Computed values

According to r²SCAN, Mg₇InSn₂ (I4/mmm, No. 139) has a perceptual lightness L* of 84, a CIELAB red-green coordinate a* of -1, a CIELAB yellow-blue coordinate b* of -4 and a metric chroma C*_ab of 5.
At the r2SCAN shifted to the HSE06 gap level, BaCuScSe₃ (Cmcm, No. 63) shows an a-axis refractive index at 589 nm of 3.01, a refractive index n_b at 589 nm of 2.90 and an index of refraction along c at a wavelength of 589 nm of 3.11.
According to r2SCAN+rVV10, Na2FeSnS4 (I-4) has a formation energy of -0.86 eV/atom.
According to r²SCAN, Sc₂ZnSn (P4/mmm, No. 123) has a 3d orbital population per Sc atom (occupied states) of 2.0, a Sc 3d-band center vs. E_F (occupied states) of -1.64 eV, a 3d orbital population per Zn atom (occupied states) of 10, a Zn 3d-band center vs. E_F (occupied states) of -7.34 eV, a 5s orbital population per Sn atom (occupied states) of 1.5 and a Sn 5s-band center vs. E_F (occupied states) of -8.02 eV.
At the r²SCAN level, Cs₂Au₃H₆ (C2/m, No. 12) shows a 5p orbital population per Cs atom (occupied states) of 6.0, a Cs 5p-band center vs. E_F (occupied states) of -9.16 eV, a 5d orbital population per Au atom (occupied states) of 9.7, an Au 5d-band center vs. E_F (occupied states) of -3.88 eV, a 1s orbital population per H atom (occupied states) of 1.2 and a H 1s-band center vs. E_F (occupied states) of -5.06 eV.
According to HSE, PdCm₂O₄ (Cmce, No. 64) has a calculated direct band gap of 1.33 eV.
According to r²SCAN, Sc₃Zr₃TaN₈ (R3̄m, No. 166) has a volume-normalised absorption cross-section of a small spherical particle in water over 400–700 nm of 4.8 μm²/μm³ and a volume-normalised absorption cross-section of a small spherical particle in water over 700–1350 nm of 28 μm²/μm³.
At the r2SCAN+rVV10 shifted to the HSE06 gap level, Tl₂ZnSe₄ (I4̄, No. 82) shows a zero-frequency electronic refractive index of 3.10, an optical permittivity ε_opt of 9.63, an index of refraction at 589 nm of 3.69, a long-wavelength birefringence of 0.163, a birefringence (λ = 589 nm) of 0.270 and a direct optical absorption onset E_onset at 1 μm⁻¹ of 1.04 eV.